{"formula": "LaRuPd2Al4", "sg": "No. 166", "xc": "optB88-vdW", "average DOS within approximately ±0.4 eV of the Fermi level [states/eV per atom]": 0.414}
{"formula": "Fe4Co3", "sg": "I4/mmm", "xc": "PET-OMat-S (machine-learned potential)", "lowest optical phonon frequency at Γ (imaginary shown as negative) [cm⁻¹]": 123.8}
{"formula": "Si4C", "sg": "No. 44", "case": "As substitutional on Si (AsSi) (site 2 of 5), 1/40 substitution", "xc": "HSE06", "substitutional energy [eV]": 1.38}
{"formula": "Cd4ZnS4Se", "sg": "R3m", "xc": "PBEsol", "average electron effective mass [m_0]": 0.11}
{"formula": "RbLi2F3 (100)", "sg": "No. 139", "case": "7.7 Å slab", "xc": "HSE06", "specific surface energy [J m⁻²]": 0.38}
{"formula": "VMo", "sg": "Fd-3m", "case": "(110) surface, 10.8 Å film", "xc": "PET-OMat-S (machine-learned potential)", "specific surface energy [J m⁻²]": 2.65}
{"formula": "La2Pt6Zn", "sg": "P-3m1", "xc": "PET-MAD-S 1.6 (machine-learned potential)", "bulk modulus K [GPa]": 124}
{"formula": "RbKAgP", "sg": "P21/m", "case": "neutral K-on-Rb antisite, 32-atom cell", "xc": "r²SCAN", "mean radial displacement of the defect's first coordination shell (positive outward) [Å]": -0.018, "largest displacement magnitude among host-lattice atoms [Å]": 0.088}
{"formula": "Ti3Ta2NbRu6", "sg": "P4mm", "xc": "LDA", "average DOS within approximately ±0.4 eV of the Fermi level [states/eV per atom]": 1.089}
{"formula": "U2Ru2Sn (100)", "sg": "No. 127", "case": "11.2 Å slab", "xc": "PBEsol+SOC", "average DOS within approximately ±0.2 eV of the Fermi level [states/eV per atom]": 2.245}
{"formula": "Hf2ZrTiN4", "sg": "P3m1", "xc": "HSE06", "average DOS within approximately ±0.2 eV of the Fermi level [states/eV per atom]": 0.236}
{"formula": "AgAlSiTe2Se2", "sg": "No. 5", "xc": "HSE06", "elastic Debye temperature θD [K]": 210.9}